First-principles data

* Zn diffusion along the coincidence interface of Ru(0001) with O-terminated α-quartz SiO2(0001), matched at 13:4 surface cells, rotated by 13.9°, SiO2 strained by -0.9% and -0.9%: RPBE (remark: the same calculation in r2SCAN missed its lab check; an idealized interface; metastable, as the host can rebuild around the defect) energy difference between the Zn interstitial or interstitialcy and the most stable state of Zn there 0.27 eV